Simulation summary

| crystal | symmetry | method | result |
|---|---|---|---|
| orthorhombic lanthanum indate | - | DFT (r2SCAN) | elastic shear modulus 63 GPa; Young's modulus of elasticity 167 GPa |
| (11-20) Ga1 N1 O3 Zn3 surface | P3m1, #156 | DFT (r2SCAN) | VBM depth below vacuum 5.85 eV |
| Eu2 Na1 Zn1 | P4/mmm, #123 | r²SCAN+rVV10 | volume per atom 32.5 Å^3/atom |
| Cl2 O1 Sr2 | Ibam, #72 | r²SCAN+rVV10 | mass density 3.56 g/cc; energy relative to competing phases 42 meV atom⁻¹; cohesion energy 4.82 eV atom⁻¹ |